Computed values

We ran r2SCAN on AlAs3Ni4 [P-3m1] (P-3m1 ordering, 25% unlike pairs) and found that its density of states within about 0.4 eV of the Fermi level is 0.487 states/eV per atom.
We ran r2SCAN on B2 MnNi and found that its energy of formation is -0.3 eV per atom.
When cubic perovskite lead zirconate (at 8 gigapascals) is calculated with HSE06@PBE, the computed smallest direct gap is 3.491 eV.
We ran SevenNet-0 (machine-learned potential) on Al2CNTi4 [P-3m1] ((0001) in-plane biaxial strain of -1.5%, no out-of-plane cell relaxation) and found that its energy relative to the unstrained cell is 6.329 meV/atom and its mean in-plane stress, positive in tension is -5.139 GPa.